First-principles data

At the r2SCAN level, YZrGe4 (space group Amm2) shows a colour CIELAB (L*) of 77, a colour CIELAB (a*) of 2, a colour CIELAB (b*) of 1 and a colour CIELAB (C*) of 2. At the r2SCAN level, Mg3TaIr4 (space group P4/mmm) shows a bulk modulus of 193 GPa. According to r2SCAN+rVV10, MgIn2S4 (space group I-42m) has a mean Bader charge (Mg) of 1.67 e, a mean Bader charge (In) of 1.33 e and a mean Bader charge (S) of -1.08 e. According to r2SCAN+U, triclinic BaSrLaWO₆ (space group P1̄) has an elastic constant (C45) of -1.5 GPa, an elastic constant (C46) of -6.6 GPa and an elastic constant (C56) of 2.5 GPa. According to r2SCAN+rVV10, AuSnGeAs (space group R3m) has a plasma frequency of 4.87 eV, a rms Fermi velocity of 8.14 ×10⁵ m/s, a resistivity times mean free path of 18.1 ×10⁻¹⁶ Ω m², a lowest plasma frequency of 4.50 eV, a highest plasma frequency of 5.05 eV and a resistivity times mean free path along best axis of 17.7 ×10⁻¹⁶ Ω m². At the r2SCAN shifted to the HSE06 gap level, Fr2Li2GeO4 (space group P-1) shows a refractive index at 589 nm (at 34° from b) of 1.78, a refractive index at 589 nm (at 45° from a) of 1.79 and a refractive index at 589 nm (at 39° from c) of 1.80. According to r2SCAN, cubic Rb₂CaPbF₆ (space group Fm3̄m) has an electrons per atom (filled shells, Rb 4p) of 6.0, a band centre from the valence band top (filled shells, Rb 4p) of -9.47 eV, an electrons per atom (filled shells, Pb 6s) of 1.9, a band centre from the valence band top (filled shells, Pb 6s) of -4.36 eV, an electrons per atom (filled shells, Pb 6p) of 0.7 and a band centre from the valence band top (filled shells, Pb 6p) of -3.60 eV. According to r2SCAN, tetragonal La₂PdAu₃As₄ (space group P4̄m2) has a mean Bader charge (La) of 1.70 e, a mean Bader charge (Pd) of -0.39 e, a mean Bader charge (Au) of -0.60 e and a mean Bader charge (As) of -0.30 e. According to r2SCAN+rVV10, C13H11NS2 (space group P-1) has a calculated least direct gap of 2.35 eV. At the r2SCAN level, orthorhombic Sc₂Rh₃Ir₃ (space group Pmmm) shows a mean Bader basin volume (Sc) of 8.9 Å³, a mean Bader basin volume (Rh) of 15.9 Å³ and a mean Bader basin volume (Ir) of 18.0 Å³. At the r2SCAN shifted to the HSE06 gap level, triclinic SrZnSn(PO₄)₂ (space group P1̄) shows a refractive index at 589 nm (at 33° from b) of 1.77, a refractive index at 589 nm (at 35° from c) of 1.79 and a refractive index at 589 nm (at 32° from a) of 1.83. At the r2SCAN+U level, Ca2CrZrO6 (space group P21/c) shows a mean spins with what they induce (Cr) of 2 μB. According to r2SCAN, orthorhombic MgZr₂Ta (space group Pmmm) has a width of hyperbolic range of 0.00 eV and a mean interband ε2 from 800 to 2500 nm of 35. At the r2SCAN level, CuBe (space group Pm-3m) shows a mean Bader basin volume (Cu) of 16.4 Å³ and a mean Bader basin volume (Be) of 2.7 Å³. At the r2SCAN level, rhombohedral Y₆IrO₁₂ (space group R3̄) shows a mean Bader charge (Y) of 2.24 e, a mean Bader charge (Ir) of 2.31 e and a mean Bader charge (O) of -1.31 e. According to r2SCAN, fassinaite (Pb₂(CO₃)(S₂O₃)) has a shear modulus of 21.0 GPa, a Young's modulus of 56.0 GPa, a Poisson ratio of 0.33, a density of 5.89 g/cm³, a hydrostatic bulk modulus of 56.2 GPa and a universal anisotropy index of 0.21. In experiments on it, the density is 5.947 g/cm³ (fassinaite, calculated from lattice parameters, X-ray).